revPBE+D3(BJ) predicts that Ga4PSb3 (P-43m) has a calculated energy gap of 0.00 eV.

PBEsol predicts that V3MoW2Si3 (I4mm) has a calculated energy gap of 0.00 eV.

LDA predicts that In4PAs3 (P-43m) (+1.6% uniaxial strain along [111], other dimensions held) has a calculated energy gap of 0.00 eV.

r2SCAN predicts that Mg2Cd2STe3 (Pmm2) has a calculated energy gap of 1.59 eV.